When a lanthanum–lanthanum defect pair (LaHf–LaHf) in polar orthorhombic hafnium(IV) oxide in Pca21 (charge -1, spin 1/2, about C1 symmetry, nucleus: O with 2 Hf at 1.99 to 2.13 Å, 1 O at 2.25 Å and 1 La at 2.58 Å, 2.25 Å from the atom with the most spin) is calculated with HSE06 (remark: this charge is never the stable one; the defect's images may have set the spin's place; the electron may be partly the host's own), the a_iso(¹⁷O) is -49.1 MHz, the ¹⁷O anisotropic hfi parameter (A∥ − a)/2 is -68.3 MHz, the ¹⁷O nuclear quadrupole coupling e²Qq/h is -7.20 MHz, the asymmetry parameter η is 0.48, the integrated spin magnetization in the atom's Voronoi volume is 0.424 electrons and the atomic s spin population ρs (PAW sphere) is 0.009 electrons.
When a hafnium–hydrogen defect pair (Hf_Al–H_i) in α-aluminum(III) oxide (charge +1, spin 1/2, about C1 symmetry, nucleus: O with 1 H at 1.78 Å and 4 Al at 1.89 to 2.01 Å, 1.78 Å from the atom with the most spin) is calculated with r2SCAN on HSE06 geometries (remark: this charge is never the stable one; in a test radical the isotropic part was over 25% off the all-electron value), the a_iso(¹⁷O) is -60.9 MHz and the ¹⁷O anisotropic hfi parameter (A∥ − a)/2 is -19.9 MHz.